Relaxed structures from a DFT study of these cases:
- Si on N's site with added H near the interface of Si3N4 on the polar faces of GaN
- Si on N's site near the interface of Si3N4 on the polar faces of GaN

They can include metastable forms and reference structures, such as a clean host or a free molecule. Learned potentials proposed many of the starting structures, and made any amorphous part.

A periodic cell (Ga75H22N145Si51, charge +4), relaxed in HSE06:
293
Lattice="11.4786 0 0 -0.4415 11.4701 0 -0.2932 -0.2245 23.9293" pbc="T T T"
H 7.21 10.271 0.009
N 10.155 1.221 0.416
N 0.021 6.618 0.531
N 9.181 4.395 0.67
N 6.987 1.957 0.803
N 3.833 2.704 0.827
N 0.754 3.556 0.822
N 6.126 4.973 0.753
N 2.163 8.841 0.816
N 10.532 9.62 0.767
N 4.298 11.08 0.764
N 1.683 0.421 0.852
N 3.049 5.763 0.886
N 8.298 7.341 0.915
N 5.259 8.065 0.883
N 7.406 10.386 0.992
Ga 8.733 2.489 1.211
Ga 0.397 1.67 1.322
Ga 1.774 7.017 1.339
Ga 10.126 7.823 1.314
Ga 0.838 10.166 1.349
Ga 9.22 10.959 1.266
Ga 6.522 0.26 1.416
Ga 3.376 0.892 1.427
Ga 5.683 3.164 1.382
Ga 2.575 4.066 1.445
Ga 10.946 4.864 1.394
Ga 7.84 5.546 1.435
Ga 4.749 6.25 1.392
Ga 6.992 8.596 1.536
Ga 3.914 9.326 1.462
N 8.793 2.49 3.243
N 0.351 1.729 3.313
N 10.965 4.819 3.327
N 1.684 7.071 3.345
N 10.099 7.823 3.295
N 0.813 10.104 3.342
N 9.211 10.922 3.267
N 6.525 0.18 3.378
N 3.476 0.932 3.386
N 5.648 3.245 3.353
N 2.567 3.981 3.397
N 7.872 5.532 3.369
N 4.812 6.3 3.375
N 3.908 9.348 3.391
N 6.999 8.589 3.453
Ga 1.682 0.44 3.919
Ga 10.088 1.226 3.931
Ga 7.009 1.98 3.905
Ga 9.208 4.245 3.938
Ga 3.022 5.785 3.936
Ga 10.522 9.627 3.89
Ga 7.443 10.412 3.945
Ga 3.9 2.715 3.995
Ga 0.801 3.493 3.957
Ga 6.096 5.009 3.984
Ga -0.057 6.584 3.978
Ga 8.346 7.312 3.973
Ga 5.219 8.064 4.021
Ga 2.125 8.842 3.971
Ga 4.34 11.141 4.018
N 1.692 0.438 5.924
N 10.097 1.209 5.918
N 7.008 1.963 5.899
N 0.81 3.492 5.931
N 9.217 4.247 5.908
N 6.114 5.007 5.942
N 3.018 5.783 5.927
N 2.134 8.851 5.944
N 10.523 9.623 5.888
N 7.442 10.391 5.917
N 3.9 2.717 5.965
N -0.073 6.567 5.977
N 8.344 7.319 5.961
N 5.218 8.074 5.975
N 4.343 11.136 5.98
Ga 6.557 0.193 6.545
Ga 8.757 2.466 6.529
Ga 5.676 3.213 6.545
Ga 10.973 4.752 6.537
Ga 7.883 5.508 6.505
Ga 4.783 6.271 6.549
Ga 1.725 7.065 6.538
Ga 10.097 7.862 6.512
Ga 6.99 8.609 6.504
Ga 0.818 10.133 6.487
Ga 9.197 10.904 6.47
Ga 3.45 0.94 6.577
Ga 0.387 1.711 6.553
Ga 2.579 4.001 6.554
Ga 3.894 9.356 6.568
N 6.574 0.155 8.53
N 8.775 2.437 8.501
N 5.676 3.189 8.515
N 2.582 3.995 8.534
N 10.988 4.746 8.515
N 7.898 5.502 8.464
N 4.799 6.257 8.516
N 1.729 7.079 8.514
N 6.989 8.604 8.472
N 3.859 9.34 8.536
N 0.668 10.064 8.521
N 9.286 10.787 8.469
N 3.433 0.906 8.563
N 0.407 1.687 8.552
Si 10.488 9.574 8.857
Ga 10.118 1.194 9.118
Ga 9.211 4.231 9.114
Ga 6.115 4.962 9.119
Ga 0.07 6.448 9.123
Ga 8.183 7.269 9.071
Ga 5.203 8.052 9.088
Ga 7.447 10.36 9.142
Ga 1.688 0.394 9.226
Ga 7.006 1.941 9.161
Ga 3.902 2.715 9.166
Ga 0.862 3.459 9.211
Ga 3.045 5.761 9.173
Ga 2.111 8.848 9.191
Ga 4.344 11.115 9.153
N 10.424 9.443 10.619
H -0.082 9.628 10.844
N 9.223 4.271 11.049
N -0.036 6.578 11.016
N 8.338 7.303 10.958
N 5.287 8.007 11.027
N 10.115 1.177 11.056
N 7.022 1.934 11.136
N 3.922 2.763 11.129
N 6.156 4.954 11.075
N 3.015 5.803 11.125
N 7.5 10.365 11.123
N 4.337 11.067 11.109
N 1.75 0.392 11.233
N 0.855 3.486 11.215
N 2.161 8.851 11.184
Ga 10.982 4.795 11.641
Ga 10.066 7.768 11.589
Ga 9.339 10.842 11.594
Ga 6.545 0.144 11.738
Ga 8.803 2.477 11.703
Ga 7.878 5.546 11.686
Ga 4.822 6.221 11.687
Ga 7.023 8.565 11.664
Ga 4.028 9.24 11.713
Ga 3.577 1.004 11.808
Ga 0.368 1.679 11.834
Ga 5.695 3.197 11.754
Ga 1.704 7.047 11.813
Ga 2.625 4.042 11.912
Ga 1.462 10.274 12.25
H 3.653 1.079 13.406
H 0.231 1.471 13.372
N 6.994 8.26 13.546
N 6.108 0.12 13.571
N 8.964 2.9 13.561
N 10.814 5.241 13.562
N 8.166 5.788 13.587
N 5.05 6.085 13.575
N 10.004 7.964 13.566
N 1.398 7.191 13.719
N 4.106 8.649 13.721
N 5.552 3.16 13.835
N 2.946 4.305 13.779
Ga 9.986 10.143 13.861
H 0.023 4.606 14.015
H 6.522 3.396 14.071
Si 9.189 4.546 14.059
Si 8.378 7.416 14.134
H 4.305 9.579 14.119
N 1.752 9.842 14.058
Si 5.522 7.582 14.187
Si -0.197 6.864 14.263
H 0.452 2.676 14.429
Si 4.549 4.658 14.354
N 8.954 -0.043 14.513
Si 2.474 8.284 14.518
Si 5.541 1.429 14.627
Si 6.817 11.272 14.771
Si 8.776 1.799 14.876
N 0.561 3.42 15.118
Si 2.186 3.931 15.259
N 7.158 1.492 15.386
Si 1.092 10.631 15.351
N 1.559 0.83 15.527
H 8.789 11.184 15.469
N 10.809 10.586 15.597
N 9.21 4.282 15.718
N 3.399 2.764 15.821
N 8.485 7.938 15.808
N 4.621 0.46 15.925
N 5.717 7.627 15.893
N 10.141 1.853 15.958
N -0.408 6.814 15.982
N 6.465 10.166 15.958
N 4.693 4.858 16.079
Si 10.655 3.476 16.18
N 2.837 8.013 16.18
Si -0.048 0.822 16.288
Si 3.05 1.227 16.324
H 8.979 5.031 16.359
N 1.938 5.278 16.373
Si 7.019 8.606 16.45
Si 9.785 7.582 16.897
Si 4.411 7.907 16.918
N 1.352 10.023 16.944
Si 4.54 3.375 17.002
Si 5.215 10.864 16.988
H 6.397 2.069 17.086
Si 3.425 5.414 17.2
Si 0.492 5.767 17.154
Si -0.308 10.159 17.317
N 11.082 4.245 17.602
N 4.243 9.542 17.561
N 5.662 2.361 17.735
Si 2.543 9.114 17.67
H 6.806 6.035 17.831
N -0.148 0.272 17.948
N 2.555 1.403 17.93
N 10.293 8.914 17.909
N 9.386 6.423 18.062
N 4.06 6.7 18.108
N 7.091 8.764 18.149
N 6.824 0.123 18.182
N 3.474 4.025 18.188
H 2.102 0.629 18.389
N 0.596 6.77 18.567
H 8.738 2.149 18.692
Si 7.919 5.979 18.795
Si 7.352 10.365 18.885
Si 2.673 2.759 18.957
N 9.68 2.206 19.066
Si 10.068 3.892 19.052
Si 5.881 1.287 19.172
N 8.361 4.417 19.331
Si 10.363 0.679 19.407
Si 10.561 6.514 19.36
N 2.106 8.827 19.358
N 8.974 10.676 19.463
Si 10.091 9.297 19.635
Si 6.5 8.115 19.727
Si 4.276 6.267 19.839
N 4.964 -0.08 19.94
N 1.301 3.037 19.971
Si 1.591 7.254 19.955
N 3.837 2.284 20.097
N 10.938 4.986 20.061
N 5.424 4.894 20.168
N 7.495 6.846 20.24
N 2.555 5.854 20.265
N 9.88 7.771 20.291
N 4.892 7.917 20.269
N 6.636 9.745 20.312
N 6.407 2.474 20.373
Si 7.113 4.042 20.438
N 2.133 0.317 20.483
Si 1.127 4.659 20.619
N -0.036 9.893 20.558
Si 1.713 10.061 20.587
Si 3.767 0.725 20.793
Si 4.902 3.357 20.764
Si 4.775 9.729 20.802
Si 1.128 1.598 21.046
N 10.988 0.931 21.108
H -0.394 10.709 21.072
N 0.677 7.358 21.54
Si 8.687 7.365 21.463
H 0.129 8.215 21.489
N 3.132 9.883 21.667
Si 7.258 10.089 21.911
N 8.364 0.277 22.119
N 7.359 4.304 22.168
N 0.767 4.826 22.319
N 9.54 6.022 22.348
N 8.202 8.74 22.307
H 7.553 0.835 22.405
N 4.508 3.63 22.41
N 5.525 10.144 22.392
N 4.067 0.934 22.463
Si 9.797 1.252 22.481
N 1.668 2.293 22.53
N 10.116 3.025 22.503
H 5.479 6.116 22.557
Si -0.179 6.225 22.636
Si 8.965 4.389 22.824
Si 5.78 4.719 22.931
Si 4.048 10.825 22.946
Si 3.42 2.4 23.036
Si 0.37 3.344 23.029
H 1.93 8.612 23.725
H 10.167 9.374 23.677
H 7.949 7.268 23.834
H 5.008 7.889 23.794

A periodic cell (Ga75H22N145Si51, charge +3, net moment 1 μB), relaxed in HSE06:
293
Lattice="11.4786 0 0 -0.4415 11.4701 0 -0.2932 -0.2245 23.9293" pbc="T T T"
H 7.196 10.277 0.009
N 10.154 1.219 0.415
N 0.02 6.616 0.535
N 9.182 4.394 0.673
N 6.983 1.955 0.805
N 3.83 2.702 0.83
N 0.753 3.553 0.825
N 6.125 4.972 0.759
N 2.156 8.84 0.823
N 10.526 9.618 0.771
N 4.296 11.077 0.763
N 1.678 0.418 0.852
N 3.044 5.761 0.891
N 8.294 7.34 0.916
N 5.253 8.063 0.886
N 7.4 10.385 0.992
Ga 8.731 2.487 1.214
Ga 0.392 1.668 1.327
Ga 10.121 7.821 1.32
Ga 9.214 10.958 1.271
Ga 6.517 0.26 1.423
Ga 3.37 0.889 1.43
Ga 5.68 3.162 1.388
Ga 10.945 4.862 1.401
Ga 7.839 5.545 1.442
Ga 4.744 6.248 1.399
Ga 1.769 7.015 1.351
Ga 0.83 10.165 1.358
Ga 2.571 4.064 1.451
Ga 6.986 8.596 1.539
Ga 3.907 9.325 1.468
N 8.783 2.49 3.245
N 0.342 1.727 3.315
N 10.957 4.818 3.334
N 10.088 7.822 3.298
N 0.8 10.103 3.347
N 9.201 10.921 3.27
N 6.513 0.18 3.382
N 3.463 0.93 3.39
N 5.639 3.244 3.357
N 2.557 3.98 3.401
N 7.864 5.531 3.373
N 4.802 6.299 3.38
N 1.673 7.071 3.353
N 3.896 9.348 3.396
N 6.987 8.588 3.454
Ga 1.67 0.438 3.934
Ga 10.077 1.226 3.939
Ga 6.999 1.979 3.917
Ga 9.199 4.244 3.947
Ga 3.011 5.784 3.948
Ga 10.51 9.625 3.905
Ga 3.889 2.713 4.004
Ga 0.792 3.489 3.968
Ga 6.086 5.008 3.992
Ga -0.069 6.585 3.993
Ga 8.336 7.314 3.985
Ga 5.208 8.065 4.03
Ga 2.112 8.844 3.984
Ga 7.431 10.411 3.953
Ga 4.328 11.14 4.028
N 1.672 0.435 5.934
N 10.08 1.21 5.918
N 6.994 1.964 5.906
N 0.795 3.487 5.939
N 9.202 4.245 5.914
N 6.097 5.007 5.946
N 3.002 5.783 5.934
N 10.503 9.621 5.895
N 7.422 10.393 5.918
N 3.885 2.716 5.969
N -0.09 6.57 5.985
N 8.327 7.322 5.965
N 5.2 8.076 5.98
N 2.113 8.855 5.951
N 4.324 11.137 5.985
Ga 8.744 2.463 6.547
Ga 10.96 4.751 6.544
Ga 7.866 5.509 6.512
Ga 6.972 8.613 6.519
Ga 0.793 10.132 6.515
Ga 9.178 10.906 6.481
Ga 6.538 0.193 6.559
Ga 3.43 0.938 6.592
Ga 0.366 1.706 6.577
Ga 5.659 3.213 6.558
Ga 2.564 3.999 6.567
Ga 4.768 6.273 6.562
Ga 1.71 7.068 6.553
Ga 10.077 7.864 6.552
Ga 3.872 9.357 6.586
N 6.548 0.16 8.535
N 8.758 2.433 8.516
N 5.655 3.192 8.522
N 2.564 3.994 8.542
N 10.975 4.74 8.514
N 7.878 5.505 8.464
N 4.782 6.26 8.523
N 1.718 7.083 8.521
N 6.965 8.612 8.481
N 3.831 9.343 8.546
N 0.632 10.065 8.541
N 9.251 10.799 8.463
N 3.408 0.907 8.566
N 0.376 1.679 8.572
Si 10.448 9.601 8.898
Ga 9.195 4.234 9.115
Ga 6.099 4.965 9.132
Ga 0.066 6.437 9.127
Ga 8.17 7.276 9.07
Ga 5.179 8.059 9.108
Ga 10.089 1.178 9.167
Ga 6.984 1.942 9.176
Ga 3.881 2.71 9.185
Ga 0.845 3.449 9.225
Ga 3.031 5.76 9.187
Ga 2.081 8.855 9.234
Ga 7.423 10.37 9.167
Ga 4.316 11.118 9.171
Ga 1.669 0.394 9.267
N 10.304 9.456 10.627
H -0.266 9.79 10.931
N 9.211 4.288 11.04
N -0.032 6.565 11.015
N 8.313 7.302 10.957
N 5.259 8.013 11.04
N 10.067 1.165 11.105
N 6.997 1.941 11.145
N 3.899 2.751 11.139
N 6.14 4.954 11.084
N 3.004 5.795 11.136
N 7.408 10.38 11.133
N 4.295 11.076 11.115
N 1.731 0.382 11.243
N 0.839 3.474 11.221
N 2.149 8.856 11.207
Ga 10.061 7.758 11.538
Ga 10.975 4.787 11.642
Ga 8.778 2.502 11.71
Ga 7.865 5.551 11.692
Ga 4.809 6.227 11.698
Ga 6.997 8.572 11.666
Ga 3.983 9.256 11.732
Ga 6.478 0.159 11.759
Ga 3.514 0.977 11.832
Ga 0.352 1.651 11.841
Ga 5.665 3.195 11.763
Ga 1.707 7.063 11.82
Ga 9.135 10.916 11.829
Ga 2.613 4.032 11.919
Ga 1.247 10.2 12.319
H 3.629 1.121 13.421
H 0.21 1.495 13.386
N 8.92 2.986 13.543
N 10.07 7.89 13.543
N 7.02 8.273 13.547
N 6.054 0.114 13.592
N 10.846 5.22 13.566
N 8.187 5.827 13.584
N 5.071 6.081 13.584
Ga 10.53 9.825 13.608
N 1.438 7.214 13.739
N 4.156 8.633 13.731
N 5.543 3.161 13.837
N 2.948 4.31 13.789
H 0.027 4.555 14.016
N 8.882 0.173 14.094
H 6.517 3.388 14.062
Si 9.195 4.588 14.069
Si 8.41 7.444 14.127
H 4.352 9.572 14.107
N 1.938 9.879 14.141
Si 5.558 7.579 14.189
Si -0.139 6.815 14.268
H 0.474 2.666 14.434
Si 4.557 4.657 14.355
Si 2.537 8.298 14.546
Si 5.528 1.423 14.637
H 9.146 11.177 14.655
Si 6.866 11.315 14.714
Si 8.751 1.832 14.797
N 0.576 3.405 15.13
Si 2.198 3.924 15.268
N 7.152 1.517 15.377
Si 1.155 10.631 15.372
N 1.563 0.83 15.535
N 10.829 10.547 15.545
N 9.235 4.308 15.726
N 3.413 2.763 15.832
N 8.522 7.937 15.8
N 10.123 1.837 15.891
N 5.759 7.645 15.896
N 6.556 10.208 15.934
N 4.631 0.47 15.953
N -0.382 6.791 15.985
N 4.705 4.859 16.083
Si -0.079 0.788 16.222
Si 10.655 3.452 16.171
N 2.877 7.985 16.213
Si 3.052 1.228 16.336
H 9.035 5.055 16.378
N 1.953 5.266 16.387
Si 7.065 8.633 16.428
Si 9.811 7.571 16.889
Si 4.458 7.906 16.932
Si 4.556 3.377 17.008
N 1.369 10.024 16.971
Si 5.261 10.876 16.965
H 6.406 2.073 17.081
Si 3.445 5.421 17.203
Si 0.504 5.745 17.16
Si -0.307 10.147 17.279
N 11.088 4.219 17.602
N 4.286 9.551 17.551
N 5.684 2.371 17.744
Si 2.578 9.113 17.665
H 6.822 6.03 17.825
N -0.173 0.262 17.898
N 2.555 1.408 17.941
N 10.316 8.9 17.901
N 9.403 6.416 18.059
N 4.105 6.692 18.121
N 7.112 8.773 18.137
N 6.849 0.131 18.183
N 3.492 4.029 18.197
H 2.069 0.642 18.379
H 8.769 2.135 18.619
N 0.612 6.753 18.574
Si 7.934 5.975 18.789
Si 7.374 10.367 18.877
Si 2.683 2.764 18.96
Si 10.077 3.882 19.049
N 9.682 2.196 19.059
Si 5.904 1.286 19.169
N 8.371 4.414 19.335
Si 10.375 0.67 19.378
Si 10.573 6.506 19.36
N 2.138 8.817 19.358
N 8.993 10.665 19.462
Si 10.113 9.29 19.619
Si 6.516 8.121 19.713
Si 4.297 6.266 19.844
N 4.98 -0.075 19.943
N 1.31 3.038 19.975
Si 1.609 7.25 19.955
N 3.839 2.291 20.109
N 10.944 4.977 20.064
N 5.44 4.892 20.183
N 7.509 6.85 20.23
N 2.573 5.852 20.272
N 9.897 7.768 20.289
N 4.913 7.92 20.273
N 6.65 9.748 20.305
N 6.416 2.471 20.381
Si 7.122 4.04 20.44
N 2.146 0.314 20.487
N -0.016 9.889 20.544
Si 1.136 4.657 20.622
Si 1.732 10.057 20.578
Si 3.779 0.728 20.792
Si 4.913 3.354 20.771
Si 4.792 9.732 20.799
Si 1.137 1.596 21.043
N 10.997 0.931 21.094
H -0.377 10.704 21.056
N 0.69 7.355 21.544
Si 8.698 7.365 21.456
H 0.142 8.212 21.487
N 3.147 9.881 21.665
Si 7.27 10.087 21.906
N 8.374 0.274 22.114
N 7.365 4.303 22.173
N 0.773 4.824 22.323
N 9.547 6.02 22.348
N 8.212 8.737 22.306
H 7.563 0.831 22.401
N 4.515 3.627 22.418
N 5.539 10.145 22.391
N 4.075 0.933 22.465
Si 9.806 1.25 22.471
N 1.671 2.289 22.532
N 10.121 3.022 22.503
H 5.486 6.115 22.564
Si -0.173 6.224 22.638
Si 8.971 4.389 22.826
Si 5.785 4.717 22.936
Si 4.057 10.823 22.944
Si 3.424 2.397 23.038
Si 0.375 3.341 23.031
H 1.921 8.609 23.732
H 10.161 9.371 23.681
H 7.947 7.267 23.835
H 5 7.887 23.797

A periodic cell (Ga75H22N145Si51, charge +2), relaxed in HSE06:
293
Lattice="11.4786 0 0 -0.4415 11.4701 0 -0.2932 -0.2245 23.9293" pbc="T T T"
H 7.199 10.277 0.005
N 10.156 1.221 0.412
N 0.022 6.618 0.533
N 9.184 4.397 0.672
N 1.68 0.419 0.846
N 6.985 1.957 0.801
N 3.832 2.703 0.829
N 0.755 3.556 0.823
N 6.128 4.973 0.759
N 2.158 8.841 0.821
N 10.528 9.62 0.767
N 4.298 11.078 0.76
N 3.046 5.763 0.887
N 8.296 7.342 0.912
N 5.255 8.064 0.884
N 7.402 10.386 0.987
Ga 8.733 2.488 1.214
Ga 0.394 1.669 1.326
Ga 10.123 7.823 1.321
Ga 9.217 10.96 1.271
Ga 6.519 0.261 1.422
Ga 3.372 0.89 1.429
Ga 5.682 3.163 1.389
Ga 10.948 4.864 1.403
Ga 7.841 5.547 1.444
Ga 4.746 6.248 1.401
Ga 1.77 7.016 1.353
Ga 0.832 10.167 1.358
Ga 2.573 4.066 1.452
Ga 6.989 8.597 1.539
Ga 3.91 9.326 1.467
N 8.785 2.491 3.242
N 0.344 1.729 3.31
N 10.959 4.82 3.334
N 10.091 7.823 3.293
N 0.803 10.104 3.343
N 9.203 10.922 3.266
N 6.516 0.181 3.379
N 3.466 0.931 3.386
N 5.641 3.245 3.356
N 2.559 3.981 3.4
N 7.866 5.534 3.373
N 4.803 6.3 3.379
N 1.673 7.07 3.351
N 3.899 9.348 3.392
N 6.991 8.589 3.452
Ga 1.671 0.44 3.936
Ga 10.08 1.226 3.94
Ga 7.002 1.98 3.922
Ga 10.513 9.624 3.911
Ga 3.891 2.714 4.007
Ga 0.793 3.49 3.973
Ga 9.201 4.244 3.951
Ga 6.088 5.01 3.995
Ga 3.011 5.785 3.954
Ga -0.07 6.589 4.003
Ga 8.343 7.317 3.994
Ga 5.212 8.066 4.033
Ga 2.115 8.843 3.984
Ga 7.434 10.412 3.956
Ga 4.331 11.14 4.029
N 1.674 0.441 5.927
N 10.081 1.21 5.914
N 6.995 1.964 5.906
N 0.795 3.485 5.94
N 9.203 4.244 5.914
N 6.099 5.007 5.945
N 3.003 5.783 5.935
N 2.118 8.853 5.945
N 10.506 9.62 5.887
N 7.425 10.393 5.916
N 3.886 2.717 5.967
N -0.092 6.573 5.986
N 8.334 7.323 5.966
N 5.204 8.076 5.979
N 4.326 11.136 5.981
Ga 10.962 4.753 6.55
Ga 7.869 5.511 6.516
Ga 6.978 8.613 6.525
Ga 0.798 10.135 6.511
Ga 9.183 10.905 6.485
Ga 6.54 0.191 6.566
Ga 3.431 0.938 6.596
Ga 0.364 1.703 6.589
Ga 8.746 2.461 6.556
Ga 5.66 3.213 6.563
Ga 2.563 3.998 6.574
Ga 4.769 6.274 6.566
Ga 1.707 7.069 6.558
Ga 10.08 7.871 6.605
Ga 3.875 9.356 6.591
N 6.55 0.157 8.533
N 8.758 2.427 8.52
N 5.653 3.189 8.522
N 2.561 3.99 8.544
N 10.976 4.731 8.515
N 7.877 5.498 8.464
N 4.784 6.259 8.524
N 1.721 7.08 8.521
N 6.968 8.613 8.483
N 3.834 9.341 8.543
N 0.651 10.07 8.514
N 9.26 10.794 8.456
N 3.41 0.906 8.561
N 0.368 1.669 8.578
Si 10.471 9.596 8.883
Ga 9.196 4.228 9.123
Ga 6.098 4.961 9.137
Ga 0.081 6.418 9.142
Ga 8.162 7.27 9.076
Ga 5.181 8.061 9.115
Ga 10.082 1.16 9.197
Ga 6.982 1.938 9.183
Ga 3.879 2.704 9.191
Ga 0.841 3.434 9.237
Ga 3.032 5.757 9.195
Ga 2.08 8.855 9.247
Ga 7.435 10.373 9.184
Ga 4.316 11.116 9.177
Ga 1.673 0.39 9.282
N 10.347 9.348 10.553
H -0.316 9.81 10.943
N 9.208 4.287 11.045
N -0.018 6.528 11.024
N 8.307 7.29 10.957
N 5.265 8.008 11.041
N 10.033 1.153 11.126
N 6.985 1.944 11.148
N 3.891 2.742 11.14
N 6.137 4.95 11.084
N 3.006 5.782 11.141
N 7.366 10.393 11.132
N 4.277 11.075 11.118
N 1.726 0.364 11.242
N 0.834 3.45 11.228
N 2.174 8.837 11.203
Ga 10.07 7.736 11.521
Ga 8.768 2.505 11.72
Ga 10.977 4.765 11.654
Ga 7.86 5.549 11.701
Ga 4.81 6.227 11.699
Ga 7.005 8.579 11.667
Ga 3.982 9.25 11.736
Ga 6.446 0.165 11.762
Ga 3.483 0.961 11.838
Ga 0.337 1.608 11.842
Ga 5.652 3.193 11.763
Ga 1.712 7.062 11.826
Ga 2.606 4.019 11.918
Ga 9.021 10.95 11.999
Ga 1.194 10.125 12.36
H 3.643 1.152 13.427
H 0.19 1.492 13.392
Ga 10.532 9.803 13.442
N 10.076 7.865 13.526
N 7.026 8.273 13.547
N 6.035 0.129 13.6
N 8.895 3.005 13.552
N 10.851 5.215 13.576
N 8.181 5.831 13.592
N 5.079 6.074 13.584
N 1.451 7.232 13.748
N 4.182 8.618 13.729
N 5.531 3.167 13.831
N 2.944 4.308 13.791
H 0.026 4.548 14.029
N 8.839 0.238 14.097
H 6.506 3.389 14.055
Si 9.193 4.6 14.076
Si 8.426 7.455 14.115
H 4.372 9.561 14.098
Si 5.572 7.571 14.188
N 2.054 9.916 14.179
Si -0.13 6.825 14.26
H 0.474 2.66 14.44
Si 4.554 4.657 14.351
Si 5.491 1.434 14.637
Si 2.56 8.321 14.554
H 9.143 11.202 14.557
Si 7.286 -0.123 14.727
Si 8.72 1.866 14.82
N 0.578 3.398 15.138
Si 2.199 3.918 15.27
Si 1.15 10.624 15.343
N 7.115 1.545 15.395
N 1.556 0.83 15.532
N 10.826 10.55 15.527
N 9.235 4.31 15.733
N 3.415 2.755 15.834
N 8.527 7.941 15.795
N 10.109 1.843 15.899
N 5.766 7.645 15.899
N 6.552 10.218 15.934
N 4.623 0.474 15.968
N -0.379 6.79 15.983
N 4.703 4.856 16.082
Si -0.092 0.776 16.197
Si 10.655 3.449 16.175
N 2.886 7.968 16.225
Si 3.038 1.22 16.336
H 9.041 5.059 16.385
N 1.954 5.26 16.39
Si 7.071 8.641 16.418
Si 9.814 7.576 16.879
Si 4.466 7.906 16.936
Si 4.553 3.375 17.008
N 1.364 10.022 16.962
Si 5.253 10.878 16.962
H 6.391 2.069 17.073
Si 3.448 5.424 17.2
Si 0.505 5.749 17.154
Si -0.312 10.149 17.249
N 11.089 4.222 17.605
Si 2.574 9.114 17.65
N 4.287 9.55 17.555
N 5.683 2.376 17.751
H 6.823 6.03 17.824
N -0.179 0.26 17.889
N 2.546 1.41 17.944
N 10.319 8.902 17.895
N 9.405 6.421 18.056
N 4.12 6.685 18.124
N 7.115 8.776 18.132
N 6.851 0.133 18.183
N 3.492 4.031 18.198
H 2.03 0.653 18.363
H 8.776 2.139 18.612
N 0.615 6.753 18.573
Si 7.938 5.978 18.784
Si 7.377 10.369 18.871
Si 2.68 2.766 18.958
Si 10.081 3.885 19.048
N 9.684 2.199 19.064
Si 5.911 1.288 19.166
N 8.373 4.418 19.335
Si 10.38 0.669 19.364
Si 10.576 6.51 19.355
N 2.143 8.818 19.354
N 8.995 10.666 19.463
Si 10.119 9.294 19.607
Si 6.519 8.124 19.705
Si 4.3 6.267 19.842
N 4.983 -0.068 19.945
Si 1.612 7.253 19.95
N 1.307 3.041 19.975
N 3.831 2.298 20.116
N 10.944 4.983 20.065
N 5.443 4.893 20.187
N 7.512 6.854 20.226
N 2.575 5.855 20.274
N 9.901 7.773 20.285
N 4.917 7.922 20.274
N 6.652 9.751 20.301
N 6.416 2.473 20.383
Si 7.123 4.043 20.438
N 2.148 0.316 20.49
N -0.012 9.89 20.54
Si 1.135 4.661 20.619
Si 1.735 10.058 20.57
Si 3.779 0.733 20.79
Si 4.914 3.355 20.771
Si 4.794 9.734 20.795
Si 1.137 1.597 21.041
N 10.998 0.932 21.091
H -0.374 10.703 21.053
Si 8.702 7.37 21.45
N 0.692 7.358 21.544
H 0.144 8.215 21.485
N 3.15 9.882 21.662
Si 7.273 10.088 21.901
N 8.376 0.276 22.112
N 7.368 4.305 22.172
N 0.774 4.827 22.322
N 9.548 6.024 22.346
N 8.214 8.739 22.302
H 7.565 0.832 22.401
N 4.519 3.629 22.42
N 5.543 10.147 22.389
N 4.077 0.934 22.465
Si 9.809 1.251 22.465
N 1.673 2.292 22.531
N 10.123 3.025 22.502
H 5.49 6.116 22.565
Si -0.171 6.228 22.636
Si 8.974 4.392 22.825
Si 5.789 4.718 22.935
Si 4.059 10.824 22.94
Si 3.425 2.398 23.036
Si 0.377 3.344 23.029
H 1.922 8.608 23.73
H 10.163 9.373 23.678
H 7.95 7.266 23.831
H 5.002 7.886 23.795
